1. CrSiTe3, sheet: revPBE CBM depth below vacuum 4.32 eV
2. Al1 B2 In1 P4 (R3m), neutral vacant P site (next to 1 Al and 3 B), vs. pure elements, 32 atoms/cell: PET-OMat-S (machine-learned potential) energy of formation 3.21 eV
3. Br1 Cl1 Cs1 Tl1 (P4mm): PBE atomic volume 43.1 Å³ per atom
4. filled skutterudite LaFe4Sb12: PW91 (remark: doubtful) density of states N(E) averaged over approximately E_F ± 0.4 eV 0.353 states/eV per atom, spin polarization near the Fermi level -33.07 %
5. Mo1 Se2 Te2 W1 (P3m1), vanadium atom occupying a W lattice site, substitution level 1/4: r2SCAN (remark: doubtful: it includes the strain energy of another functional's geometry) ΔE_sub -0.62 eV
6. B19 MgCd(110) surface, film 8.2 angstroms in thickness: r2SCAN density of states N(E) averaged over approximately E_F ± 0.2 eV 0.343 states/eV per atom
7. B1 C2 Hf2 Zr1 (P3m1), Ti atom occupying a Zr lattice site, substitution level 1/4: vdW-DF2 (remark: doubtful: it includes the strain energy of another functional's geometry) ΔE_sub 0.34 eV
8. cinnabar-type cadmium telluride(10-10) surface, film 9.3 angstroms in thickness: PBEsol CBM depth below vacuum 4.39 eV; vs measured: CdTe (cubic, F-43m): electron affinity = 4.28 eV
9. tantalum disulfide, nanosheet: r2SCAN work function Φ 5.09 eV
10. CsMn2P2 (I4/mmm), (101) surface, 11.1 Å film: PBE density of states N(E) averaged over approximately E_F ± 0.2 eV 0.564 states/eV per atom, spin polarization near the Fermi level -47.97 %, maximum local spin moment 2.933 Bohr magnetons
11. Ca1 Ga2 Ge1 Te1 (P6_3mc), neutral Ga-on-Te antisite, periodic cell with 30 atoms: PBE density of states N(E) averaged over approximately E_F ± 0.4 eV 0.247 states/eV per atom
12. As2 In6 P3 Sb1 (P31m), Pb atom occupying an In lattice site (next to 1 As and 3 P), 5.56% Pb doping: PBE (remark: doubtful) net μ_spin per cell 0.500 Bohr magnetons, maximum local spin moment 0.056 Bohr magnetons
13. Ge3 La1 Rh1 (I4mm): vdW-DF-C09 density of states N(E) averaged over approximately E_F ± 0.2 eV 0.314 states/eV per atom
14. Ga1 S3 Sc1 (R3c): PBE lattice parameter a 6.396 Å, c lattice constant 17.27 Å, density 3.434 g/cc, ⟨d_NN⟩ 2.402 Å, mean nearest-neighbour (NN) distance of scandium for a coordination number of 6 2.577 Å
15. Cd2 Mg1 O4 Zn1 (Pmmm): PBEsol atomic volume 11.5 Å³ per atom
16. Cl5 I1 Mg3 (P31m), nanosheet, 2-layer stack: r2SCAN+D3(BJ) ionisation energy 7.51 eV
17. Al9 Nb3 Ti4 (P4/mmm), neutral vacant Nb site (site 2 of 2), periodic cell with 32 atoms: PBEsol density of states N(E) averaged over approximately E_F ± 0.4 eV 0.668 states/eV per atom
18. Cd1 S3 Se3 Zn5 (P3m1), Ga atom occupying a Zn lattice site (site 5 of 5), 5% Ga doping: r2SCAN lattice parameter a 3.959 Å, c lattice constant 19.65 Å, mean distance between the dopant and its 4 nearest neighbours 2.490 Å, ΔV/V (per-atom volumes) 0.975 %
19. Li5 Na3 Se4 (P-43m): PBE+D3 (remark: doubtful: it includes the strain energy of another functional's geometry) enthalpy of mixing ΔH_mix from the Fm-3m end members Li2Se and Na2Se 59.38 meV/atom
20. C1 Cr1 Te1 (Pmn2_1), N atom occupying a C lattice site, 25% N doping: PBE density of states N(E) averaged over approximately E_F ± 0.4 eV 0.430 states/eV per atom, spin polarization near the Fermi level 56.08 %, net μ_spin per cell 9.756 Bohr magnetons, maximum local spin moment 2.232 Bohr magnetons
21. Cd6 Hg1 Se2 Te8 Zn3 (C2): Stillinger-Weber (force field) atomic volume 30.9 Å³ per atom
22. PbMg2I6 (Cm): PBE+D3(BJ) atomic volume 36.0 Å³ per atom
23. SrBaH4 (P4/mmm): PBE atomic volume 18.9 Å³ per atom
24. romarchite (tin monoxide): PBE+D3(BJ) lattice parameter a 3.837 Å, c lattice constant 4.758 Å, density 6.386 g/cc, ⟨d_NN⟩ 2.241 Å, mean layer spacing 4.758 Å; vs measured: a = 3.802, c = 4.836 Å (tetragonal), density = 6.53 g/cm³ (specific gravity)